DFT results

orthorhombic VTiSb (Pnma, orthorhombic) by DFT (r2SCAN) -> crystal density 6.81 g/cm3, E_hull (compound itself excluded from the hull) 43 meV atom⁻¹, atomization energy per atom 4.36 eV atom⁻¹, density of states at the Fermi energy 0.32 per eV per atom
triclinic Bi5SrO9 (001) surface (P1, triclinic) by r2SCAN+rVV10 (remark: perhaps lowered by a distortion) -> γ_surf 0.30 J m-2
tetragonal NiRbO2 (I-42d, tetragonal) by DFT (r2SCAN) -> average volume per atom 15.9 Å³/atom
cubic Ni7Co (Fm-3m, cubic), double counting: fixed, bands: r2scan, kelvin: 600 by r2SCAN+DMFT at 600 K with a fixed double counting -> magnetic-ion character at the poorer band edge in DMFT, set to 0 if gapless or if a wide band determines the gap 0.00 %, average long-lived magnetic moment of the Co atoms from DMFT 1.01 μB
Be4SiN4 (Pmm2) by DFT (r2SCAN) -> incompressibility 234 GPa
Ti2MoFe4Sn (P4/mmm), (112) surface by DFT (r2SCAN) -> work function 4.36 eV
triclinic W5SrGe3 (P-1, triclinic) by DFT (r2SCAN) -> crystal density 11.78 g/cm3, E_hull (compound itself excluded from the hull) 88 meV atom⁻¹, atomization energy per atom 6.02 eV atom⁻¹, density of states at the Fermi energy 0.37 per eV per atom
triclinic HfCa3O5 (P-1, triclinic), spin polarization neglected by DFT (r2SCAN) -> average volume per atom 14.2 Å³/atom
Cs8TeS (Fm-3m) by hybrid DFT (HSE06) -> theoretical Eg 0.00 eV
Fe3Ge2 (P-6m2) by DFT (r2SCAN) -> average volume per atom 13.8 Å³/atom
orthorhombic V2ZrO6 (Pbcn, orthorhombic) by r2SCAN+U -> crystal density 5.23 g/cm3, E_hull (compound itself excluded from the hull) 11 meV atom⁻¹
monoclinic MoAlNd2O6 (010) surface (P2_1/c, monoclinic) by DFT (r2SCAN) -> γ_surf 1.56 J m-2
tetragonal Fe5ZrGe (P4/nmm, tetragonal) by DFT (r2SCAN) (remark: the magnetic order is undecided) -> total magnetic moment per atom 1.89 μ_B/atom
Mn3AlAs3 (C2221) by r2SCAN+rVV10 -> largest local moment 4.05 μB, Js 0.08 T
CrV3O8 (P-1) by r2SCAN+U -> shear modulus of elasticity 59 GPa, Young's modulus 158 GPa
trigonal NbAl2MnLi3O7 (P3m1, trigonal) by r2SCAN+U -> magnetisation μ₀M with spins free to rotate 0.00 T, m_net per magnetic atom (spins free to rotate) 0.00 μB